[r2SCAN with semicore states] low-density amorphous InGaZnO₄ (5.53 g/cm³), Zn atom (bonded to 4 O at 1.93 to 2.08 Å), pristine, quenched model 6 (remark: such values missed their lab check; a learned potential made the glass; the sign means little, as η is near 1): ⁶⁷Zn quadrupolar coupling constant C_Q = 22.3 MHz